{"formula": "potassium palladium platinum sulfide K4PdPtS4", "sg": "No. 8", "xc": "PBEsol", "formation enthalpy [eV/atom]": -0.9}
{"formula": "hafnium niobium nitride HfNbN", "sg": "No. 31", "xc": "r2SCAN+SOC", "V/N [Å³ per atom]": 14}
{"formula": "Ag3 Au3 Hf2 Zn3 Zr1", "sg": "No. 44", "xc": "PET-OMat-S (machine-learned potential)", "G_VRH [GPa]": 23.12, "E_VRH [GPa]": 65.23, "max. Γ phonon freq. (computed cell) [cm-1]": 181.6, "mixing energy relative to HfAuAgZn and ZrAuAgZn in the F-43m structure [meV per atom]": -0.202, "ν (Hill average)": 0.410, "aggregate compressional wave velocity VP [km s⁻¹]": 3.546}
{"formula": "ordered Zr0.25Ti0.75Cu", "sg": "No. 99", "case": "in the ZrTi3Au4 lattice", "xc": "HISS", "calculated band gap [eV]": 0.0}